First-principles data

* gaseous PF2⁺, singlet, cation of: phosphorus difluoride: ωB97X-D3(BJ) ZPE correction 0.156 eV
* gaseous [(GaH3)2]⁺, doublet, in loosely held pieces, cation of: gallium trihydride dimer: ωB97X-D3(BJ) ZPE correction 1.091 eV, lowest vibrational frequency in the harmonic approximation 112 cm-1, ω$_{max}$ (harmonic) 4222 cm-1
* gaseous NCl2⁺, singlet, cation of: nitrogen dichloride: ωB97X-D3(BJ) ZPE correction 0.136 eV
* gaseous PbI2⁺, doublet, rearranged, cation of: lead diiodide: ωB97X-D3(BJ) ZPE correction 0.028 eV
* gaseous Ti(NHMe)(OMe)3⁺, doublet, cation of: trimethoxo(methylamido)titanium: ωB97X-D3(BJ) ZPE correction 4.871 eV
* gaseous IO2⁻, singlet, anion of: iodine dioxide: ωB97X-D3(BJ) ZPE correction 0.109 eV
* gaseous V(OH)3⁻, quartet, anion of: trihydroxovanadium: ωB97X-D3(BJ) ZPE correction 1.011 eV, lowest vibrational frequency in the harmonic approximation 120 cm-1, ω$_{max}$ (harmonic) 3878 cm-1
* gaseous BI, name: boron monoiodide: ωB97X-D3(BJ) ZPE correction 0.038 eV, vibrational frequency (harmonic) 606 cm-1
* gaseous RhOF2, name: difluorooxorhodium: ωB97X-D3(BJ) ZPE correction 0.180 eV
* gaseous PCl2(NCO)⁻, doublet, anion of: dichloro(isocyanato)phosphine: ωB97X-D3(BJ) ZPE correction 0.422 eV, lowest vibrational frequency in the harmonic approximation 50 cm-1, ω$_{max}$ (harmonic) 2337 cm-1
* gaseous SiCl2(OSiH3), name: dichloro(siloxo)silicon: ωB97X-D3(BJ) ZPE correction 0.927 eV, lowest vibrational frequency in the harmonic approximation 20 cm-1, ω$_{max}$ (harmonic) 2283 cm-1
* gaseous AlOCl2⁻, singlet, anion of: dichlorooxoaluminium: ωB97X-D3(BJ) ZPE correction 0.160 eV
* gaseous SiFI⁺, doublet, cation of: fluoroiodosilylene: ωB97X-D3(BJ) ZPE correction 0.098 eV
* gaseous ZnPh2, name: diphenylzinc: ωB97X-D3(BJ) ZPE correction 4.961 eV
* gaseous NbCl5(CO), name: carbonylpentachloroniobium: ωB97X-D3(BJ) ZPE correction 0.396 eV, lowest vibrational frequency in the harmonic approximation 66 cm-1, ω$_{max}$ (harmonic) 2307 cm-1
* gaseous SnF3Cl⁻, doublet, anion of: chlorotrifluorotin: ωB97X-D3(BJ) ZPE correction 0.158 eV, lowest vibrational frequency in the harmonic approximation 64 cm-1, ω$_{max}$ (harmonic) 566 cm-1